Q: What does r²SCAN+rVV10 with HSE06 band edges give for an O substitutional on Sb (OSb) in In3AlSb4 (space group I-42m, #121)?
A: The zero phonon line (hole capture at charge 0) is 0.59 eV, the relaxation energy (hole capture at charge 0) is 0.37 eV, the mean phonon energy (hole capture at charge 0) is 12 meV, the lower bound on the Huang Rhys factor (hole capture at charge 0) is 30.0 and the classical barrier to nonradiative capture (hole capture at charge 0) is 0.03 eV.